Simulation summary

PBE predicts that the (110) surface of ordered Sc0.8In0.2N (I4/mmm) (thickness t = 6.8 Å) has an avg. NN distance rNN of 2.214 angstrom, a z_max − z_min of the slab's atomic positions of 4.698 angstrom and a minimum interatomic distance of 2.181 angstrom.
PBE predicts that the (11-20) surface of Au3AgIn (P3m1) (thickness t = 9.2 Å) has an avg. NN distance rNN of 2.787 angstrom, a z_max − z_min of the slab's atomic positions of 6.963 angstrom and a minimum interatomic distance of 2.743 angstrom.
PBE predicts that the (100) surface of TaMo (Cmmm) (9.7 Å film) has an avg. NN distance rNN of 2.698 angstrom, a z_max − z_min of the slab's atomic positions of 7.941 angstrom and a minimum interatomic distance of 2.641 angstrom.
PBE predicts that a slab model of the (100) surface of MnP (approximately 8 Å thick, with As on the outermost P sites) has an avg. NN distance rNN of 2.345 angstrom, a thickness excluding van der Waals radii of 7.994 angstrom and a nearest-neighbor distance between a substituted site and the rest of the film of 2.475 angstrom.
PBE gives the (010) surface of Ta2NbC3 (Immm) (thickness t = 6.7 Å) an avg. NN distance rNN of 2.165 angstrom, a z_max − z_min of the slab's atomic positions of 4.693 angstrom and a minimum interatomic distance of 2.087 angstrom.
PBEsol gives the (100) surface of Li3Cl2I (I4/mmm) (thickness t = 11.6 Å) an avg. NN distance rNN of 2.515 angstrom, a z_max − z_min of the slab's atomic positions of 10.75 angstrom and a minimum interatomic distance of 2.382 angstrom.
PBE gives the (010) surface of Pt2SSe2Te (Cm) (5.7 Å film) an avg. NN distance rNN of 2.425 angstrom, a z_max − z_min of the slab's atomic positions of 3.623 angstrom and a minimum interatomic distance of 2.303 angstrom.
PBEsol gives the (11-20) surface of Mg4GaBi (R-3m) (thickness t = 7.0 Å) an avg. NN distance rNN of 2.739 angstrom, a z_max − z_min of the slab's atomic positions of 5.139 angstrom and a minimum interatomic distance of 2.618 angstrom.
PBEsol predicts that the (001) surface of Ru2Ni2Cu (C2/m) (thickness t = 5.4 Å) has an avg. NN distance rNN of 2.479 angstrom, a z_max − z_min of the slab's atomic positions of 4.124 angstrom and a minimum interatomic distance of 2.478 angstrom.
PBEsol predicts that the (110) surface of PbSi5 (C2/m) (11.6 Å film) has an avg. NN distance rNN of 2.393 angstrom, a z_max − z_min of the slab's atomic positions of 11.19 angstrom and a minimum interatomic distance of 2.316 angstrom.
PBE predicts that the (010) surface of HfZrNiP (P21/m) (3.6 Å film) has an avg. NN distance rNN of 2.433 angstrom, a z_max − z_min of the slab's atomic positions of 1.751 angstrom and a minimum interatomic distance of 2.385 angstrom.
PBEsol predicts that the (110) surface of NiCuO4 (Imma) (7.9 Å film) has an avg. NN distance rNN of 1.823 angstrom, a z_max − z_min of the slab's atomic positions of 6.596 angstrom and a minimum interatomic distance of 1.769 angstrom.